First-principles data

| Crystal | Symmetry | Theory | Computed Eg [eV] |
|---|---|---|---|
| La2Se2S | Cmc21 | r2SCAN+rVV10 | 1.19 |